Computed values

DFT-r2SCAN gives amorphous In49W19Sn18Zn14 oxide (remark: a learned potential made the glass) an ε(0) of 16.4.

r²SCAN with HSE06's shift gives melt-quenched amorphous 48.1In$_{2}$O$_{3}$–35.6HfO$_{2}$–16.3ZrO$_{2}$ (mol%) (remark: a learned potential made the glass) an index of refraction at 633 nm of 2.095.

DFT-HSE06 predicts that melt-quenched amorphous Ge$_{25}$Ga$_{14}$S$_{49.4}$Se$_{11.6}$ (remark: a learned potential made the glass) has a calculated electronic band gap ignoring tail states of 2.74 eV.

r²SCAN+rVV10 predicts that melt-quenched amorphous 87.6SiO$_{2}$–12.4Al$_{2}$O$_{3}$ (mol%) (remark: a learned potential made the glass) has a density of 2.358 g/cm^3, an elastic modulus (E) of 78.6 GPa, an average number of nearest neighbors per cation of 4.01, a bond length (mean) of 1.648 angstrom and a formation energy of -3.00 eV/atom.